GePb2C3 [P3m1] was studied in DFT (LDA), where its DOS within ~0.2 eV of EF equals 0.223 states/eV per atom.
Within DFT (LDA), VPtTe4 [P2/m] is found to have a DOS within ~0.2 eV of EF of 0.663 states/eV per atom, a DOS spin polarization near EF of 47.68 % and a largest local magnetic moment (spin contribution) of 1.412 Bohr magnetons.
Within DFT (PBEsol), BiPd [P63/mmc] is found to have a DOS within ~0.2 eV of EF of 0.478 states/eV per atom and an average electron speed at the Fermi level of 8.554 10⁵ m/s.
Within DFT (LDA), Ti3V2C2N3 [R3m] (+1.8% shear strain between [0001] and [1-100]) is found to have a DOS within ~0.2 eV of EF of 0.443 states/eV per atom, a strain-induced change in total energy of 2.214 meV/atom and a tangential stress of 4.419 GPa.
Within DFT (PBEsol), TiPdSi2 [P21/m] (+1.2% shear strain between [001] and [010]) is found to have a DOS within ~0.2 eV of EF of 0.333 states/eV per atom, a strain-induced change in total energy of 0.545 meV/atom and a tangential stress of 0.992 GPa.
Within BLYP, a 2D sheet of MoTe2 (+1.5% biaxial strain in its plane) is found to have a DOS within ~0.2 eV of EF of 0.211 states/eV per atom, a strain-induced change in total energy of 4.741 meV/atom and a mean in-plane 2D stress (positive = tensile) of 1.382 N/m.
Within DFT (LDA), WVAs2Cl2 [P-6m2] (at 2 GPa) is found to have a DOS within ~0.2 eV of EF of 0.608 states/eV per atom.
Within DFT (PBE), VNb2CN2 [P-3m1] is found to have a DOS within ~0.2 eV of EF of 0.644 states/eV per atom, a DOS spin polarization near EF of 20.91 %, a largest local magnetic moment (spin contribution) of 0.603 Bohr magnetons, a direction-averaged ωp of 6.302 eV, a basal-plane Drude plasma energy ħω_p of 6.316 eV and an ωp ∥ c of 6.275 eV.
Within LDA (VWN), HNiS2 [Cmcm] is found to have a DOS within ~0.2 eV of EF of 0.317 states/eV per atom.
Au [Fm-3m] (-2.25% biaxial strain in the (001) plane) was studied in DFT (PBEsol), where its DOS within ~0.2 eV of EF equals 0.283 states/eV per atom, its average electron speed at the Fermi level equals 13.45 10⁵ m/s and its mean biaxial stress (tension positive) equals -1.891 GPa.
Within optB86b-vdW, W3Mn3B4 [Amm2] (+3% uniaxial strain along [001]) is found to have a DOS within ~0.2 eV of EF of 0.576 states/eV per atom, a DOS spin polarization near EF of 16.74 % and a largest local magnetic moment (spin contribution) of 1.966 Bohr magnetons.
Within DFT (r2SCAN), B2 MnPd [Pm-3m] (remark: not the ground state) is found to have a DOS within ~0.2 eV of EF of 0.509 states/eV per atom, a DOS spin polarization near EF of -46.02 % and a largest local magnetic moment (spin contribution) of 4.145 Bohr magnetons. In experiments on MnPd (P4/mmm), the ordered moment is 4.4 μB (for Mn, neutron diffraction).